DFT results

Within r2SCAN meta-GGA, Y2CoC [Cmcm, No. 63] is found to have a formation energy of -0.17 eV/atom. Fe5Pd7 [C2/m] was studied in r2SCAN meta-GGA, where its formation energy equals -0.11 eV/atom. Fe4Al3Si [P4/mmm, No. 123] was studied in DFT (PBEsol), where its formation energy equals -0.43 eV/atom. Within r²SCAN+U, MgHgO2 [R-3m, No. 166] is found to have a formation energy of -1.76 eV/atom. Within r2SCAN meta-GGA, Zr5Ga2C3 [R-3m] is found to have a formation energy of -0.88 eV/atom. half-Heusler TiPtSn was studied in r2SCAN meta-GGA, where its formation energy equals -0.94 eV/atom. Within r2SCAN meta-GGA, H6SiC3ONF5 [Pnma, No. 62] is found to have a formation energy of -1.08 eV/atom. Within r2SCAN meta-GGA, K2P [R-3m, No. 166] is found to have a formation energy of -0.40 eV/atom. YNbGe [P4/nmm, No. 129] was studied in revTPSS, where its formation energy equals -0.76 eV/atom. Cu4TiS4 [I-42m, No. 121] was studied in r²SCAN+rVV10, where its formation energy equals -0.72 eV/atom. LiFe2I6 [C2/c] was studied in r2SCAN meta-GGA, where its formation energy equals -0.59 eV/atom. Within r2SCAN meta-GGA, Ca3Hf2O7 [Cmcm, No. 63] is found to have a formation energy of -3.53 eV/atom.